Simulation summary

r²SCAN predicts that Cr3CoRh4 [No. 139] has a Drude plasma energy ħΩ_p of 4.06 eV, a vF,rms of 3.19 ×10⁵ m/s, an electrical resistivity times electron MFP of 10.4 ×10⁻¹⁶ Ω m², a lowest free-carrier plasma energy of 2.63 eV, a maximum plasma frequency of 4.61 eV and a product of bulk resistivity and mean free path (ρ0λ) along the optimal axis of 8.24 ×10⁻¹⁶ Ω m².

r²SCAN gives MgHfTa [No. 67] a main component Vzz of the EFG tensor at Mg of -0.83 ×10²¹ V/m², a η of the EFG at Mg of 0.43, a modulus of the magnesium nuclear quadrupole coupling e²Qq/h of 3.98 MHz, a Mg NQR frequency ν_NQR (highest line) of 1.15 MHz, a main component Vzz of the EFG tensor at Hf of -13.1 ×10²¹ V/m² and a η of the EFG at Hf of 0.46.